Computed values

HSE06 ΔSCF run on relaxed-Si₀.₂₅Ge₀.₇₅(001)/SiO₂ heterostructure, O atom (bonded to 2 Si at 1.64 to 1.65 Å with an angle of 157°; 3.5 Å from the defect's centre; 1.8 Å into the amorphous SiO2 from the interface) at a Ge dangling bond (backed by two Ge and one Si) (charge 0; spin moment 1 μB; 0.5 Å into the Si0.25Ge0.75 from the interface) in a stack (remark: atoms' shifts narrowly missed their lab check; one small model of the interface; the alloy is an ordered stand-in; the mean of any spin-split line) finished: O 1s binding energy shift with respect to the same atom without the defect = -0.04 eV
DFT-PBEsol run on amorphous SiO2 with 4.1 OH per nm², band of the Si-O stretch of OH bonded to Si (the 2nd highest in wavenumber of 3 such; one mode per cell) at the reacting site after the step (O)2Hf(NEtMe)2* + H2O → (O)2Hf(NEtMe)(OH)* + HNEtMe (earlier: Hf(NEtMe)4 binds at O-H and loses NEtMe as HNEtMe, then the grafted group loses NEtMe as HNEtMe to another O-H), 1.5 nm² cell (remark: not checked against measurements; one small patch, and a learned potential made the glass; the product may have lower forms; rough, from few k-points) finished: in-plane infrared intensity Ix + Iy per cell = 180 km/mol
DFT-r2SCAN run on Mo (space group Im-3m, No. 229), interstitial-interstitial C–H complex, supercell of 108 sites, d(C–H) = 2.43 Å, 2 host neighbors in common, CN(C–Mo) = 6, CN(H–Mo) = 4 finished: relaxation volume difference ΔΩ_rel (pair minus sum of isolated defects) = -0.2 Å^3, maximum host-atom displacement = 0.38 Å, C Bader charge = -1.47 e, minimum C-Mo distance = 1.95 Å, H Bader charge = -0.50 e, minimum H-Mo distance = 1.84 Å
DFT-r2SCAN run on Cu (space group Fm-3m, No. 225), Br in an interstitial position, another low-energy configuration, Br with 7 neighboring Cu, 1.57 Å from the closest Cu site of the perfect crystal (remark: rough, from a coarse k-mesh) finished: relaxation volume ΔV_rel = 34.5 Å^3
r2SCAN+rVV10 on r2SCAN geometries run on clean Si(100)-p(2×2) with buckled dimers, one impact of a neutral 25 eV H atom, incidence along the surface normal, lateral distance 1.79 Å to an Si atom at the top and 0.84 Å to an Si atom 1.4 Å below the top, slab temperature 0 K (remark: not checked against measurements; the pseudopotentials make the closest collision's repulsion too low; a longer run might end differently; one trajectory, not a mean; too near zero to tell its sign) finished: residual energy change ΔE (relaxed slab and departed species at rest minus unperturbed slab and free projectile) = 0.17 eV
transition-state theory on HSE06-D3(BJ)//r2SCAN+rVV10 with a ωB97M-V cluster correction run on (10-10) surface of β-Si₃N₄ terminated by NH₂ (4.5 nm⁻²) and NH (4.5 nm⁻²), etch step (*N)2Si(OH)2 + H2O(g) → (*N)Si(OH)3 + *NH (H2O breaking the Si-N back bond; once the site has reacted with 1 H2O), 1.32 nm² slab model (remark: r2SCAN+rVV10 missed its lab check on barriers; a lower path may exist) finished: log₁₀ of the barrier-crossing rate (s⁻¹ per free site) from the gas phase at 25 °C and 1 Torr = -28.8, log₁₀ of the barrier-crossing rate (s⁻¹ per free site) from the gas phase at 250 °C and 1 Torr = -15.6, log₁₀ of the barrier-crossing rate (s⁻¹ per free site) from the gas phase at 600 °C and 1 Torr = -8.5, decadic logarithm of the barrier-crossing rate constant in s⁻¹ from the adsorbed state at 25 °C = -28.0, decadic logarithm of the barrier-crossing rate constant in s⁻¹ from the adsorbed state at 250 °C = -10.9, decadic logarithm of the barrier-crossing rate constant in s⁻¹ from the adsorbed state at 600 °C = -1.9
r2SCAN+rVV10 on rev-vdW-DF2 geometries run on bare (110) surface of NiAl, ordered monolayer of the carboxylic acid C7H5F9O2 (R-COOH → RCOO* + ½ H2, R = 1H,1H,2H,2H-perfluorohexyl) (remark: not checked against measurements; a small difference, which magnifies errors) finished: energy change per molecule added on taking the packing density from 2.47 to 2.89 per nm² (negative if energy is released) = -2.4 eV, energy change per molecule added on taking the packing density from 2.89 to 3.46 per nm² (negative if energy is released) = -1.4 eV
ωB97M-V//ωB97X-D3(BJ) run on gas-phase dissociative electron attachment e⁻ + ScCp2(SiH3) → ScCp(SiH3) + Cp⁻ (remark: not checked against measurements) finished: thermodynamic threshold (T = 0 K) = 2.60 eV